DFT results

r2SCAN + dilute-defect thermodynamics with r2SCAN vibrations gives a V_Al center in Al2Sc (Fd-3m) (remark: this method missed its lab check on diffusion in compounds) a log10 of the equilibrium defect concentration per lattice site at 400 °C in the stoichiometric crystal of -11.2, a log10 of the equilibrium defect concentration per lattice site at 400 °C with 0.2 at.% excess Al of -13.9 and a log10 of the equilibrium defect concentration per lattice site at 400 °C with 0.2 at.% excess Sc of -8.5.
LAK + defect scattering theory gives an Al_Si center in vanadium disilicide (P6222) (remark: not checked against measurements; only the initial slope, as a whole at.% may add far less) an orientationally averaged specific residual resistivity (dilute limit) of 9.72 μΩ cm per at.%.